At the SevenNet-0 (machine-learned potential) level, trigonal LiNa₅F₆ (P-3m1, #164) shows a formation energy from the elements of -2.72 eV per atom.

According to GLLB-SC, Sn2AsBr (Pmn21) has a calculated E_gap of 0.58 eV.